Simulation summary

VP4O12 [C2/c] / r²SCAN+U / V 3d PDOS per atom integrated over occupied states: 2.9 / V 3d-band center vs. VBM (occupied states): -3.64 eV / P 3p PDOS per atom integrated over occupied states: 1.1 / P 3p-band center vs. VBM (occupied states): -6.36 eV / O 2p PDOS per atom integrated over occupied states: 4.9 / O 2p-band center vs. VBM (occupied states): -3.86 eV